Simulation summary

r2SCAN with independent particles and HSE06's gap, where absorption reaches 1 per μm gives trigonal Cu₆Ge₂HI₆Br (space group P3m1) an optical absorption edge taken at α = 1 μm⁻¹ of 0.99 eV. HSE06 hybrid DFT predicts that monoclinic LiPrO₂ (space group P2₁/c) (remark: 4f levels left out) has a calculated smallest direct gap of 5.28 eV.